First-principles data

Compound  Symmetry  System  Functional  Remark  Result
AlZnTi3 (001)  Cmcm, #63  t_film = 7.8 Å  PET-OMat-S (machine-learned potential)  -  surface energy 1.65 J/m2
CoMoV2  Fm-3m, #225  -  GGA-PBEsol  -  lattice constant a 5.883 Å
Li2AgNaRb4Te4  I-42m, #121  -  PET-MAD-S 1.6 (machine-learned potential)  -  transverse speed of sound in a polycrystal 1.624 km/s; elastic Debye temperature 166.8 K
Pt3B2  R-3c, #167  -  GGA-PBEsol  -  lowest optical phonon at the zone centre (negative if imaginary) 83.46 cm⁻¹
Zn2Co3Ge2  -  (0001)-oriented film, slab thickness of about 13 Å, indexed in the ordered cell, Zn atoms nearest the surface replaced with Cd  GGA-PBEsol  -  work function 3.93 eV
SnSrO3 (110)  Cmcm, #63  t_film = 12.2 Å  r²SCAN  -  electron affinity 2.61 eV
Ru2LaSrSi2  P4mm, #99  neutral missing ruthenium atom, 24 atoms/cell  SG4  -  density of states within about 0.4 eV of the Fermi level 0.667 states/eV per atom
CoNi4Al5  C2/m  (110) surface, 7.6 Å film  SCAN+rVV10  doubtful: it includes the strain energy of another functional's geometry  surface energy 2.43 J/m2
SnSrNa2Cl6  R3, #146  zinc replacing sodium (site 1 of 2), substituted fraction x = 1/8  GGA-PBEsol  -  net spin moment of the cell 1 μB; largest spin moment on one atom 0.477 μB
Ga4AuPd3Sr2  P-4m2, #115  neutral gold self-interstitial, 30-atom host supercell, chemical potentials taken from the elemental phases  r2SCAN+rVV10  doubtful: it includes the strain energy of another functional's geometry  formation energy 0.67 eV
RuI3  R-3  sheet, 1 layer  PET-OMAD-S (machine-learned potential)  doubtful: it includes the strain energy of another functional's geometry  formation energy -0.21 eV/atom
TaS2  R-3m  -  optB88-vdW  -  density of states within about 0.4 eV of the Fermi level 0.483 states/eV per atom
SrAgIn  P-62m  (10-10) surface, 20.2 Å film  HSE  -  work function 2.58 eV
SrAuCuSi2  I-4m2  (100) surface, 4.2 Å film  WC  -  density of states within about 0.2 eV of the Fermi level 0.588 states/eV per atom
MoCr7Ta4  P2/m, #10  pair in the far arrangement  SCAN+rVV10  doubtful: it includes the strain energy of another functional's geometry  interaction energy of the pair (negative for attraction) 0.006 eV
In6P5As  C2  (100) surface, 12.5 Å film  HSE  -  surface energy 0.67 J/m2
GaGe2Bi  -  (110)-oriented film, t ≈ 8 Å, outermost Bi atoms replaced with Sn  WC  -  calculated band gap 0.00 eV
MgZnGeSiO6  Cc  -  vdW-DF-C09  doubtful: it includes the strain energy of another functional's geometry  formation energy -2.40 eV/atom
NbMo  Pm-3m  -  PET-OMAD-S (machine-learned potential)  -  volume 16.3 Å³/atom
Co7Ga  Fm-3m  Sn substituting for Ga, 1 in 4  r²SCAN  -  substitution energy 1.20 eV
Ni2Se3 (0001)  R-3c, #167  t_film = 7.8 Å  DFT-LDA  -  work function 5.29 eV
TiTa2C2  C2/c  O substituting for C, 1 in 12  GGA-PBEsol  -  substitution energy -2.44 eV
AlAsO4 (100)  Cmmm, #65  t_film = 6.0 Å  vdW-DF-cx  -  calculated band gap 0.15 eV
CdZnSe2  R3m  (11-20) surface, 10.3 Å film  Stillinger-Weber (force field)  -  surface energy 0.82 J/m2